According to SevenNet-l3i5 (machine-learned potential), CoSn [Pm-3m, cubic] has a speed of sound (longitudinal, polycrystalline) of 4.483 km/s, a polycrystalline transverse sound velocity of 1.646 km/s and a θD^el of 222.1 K.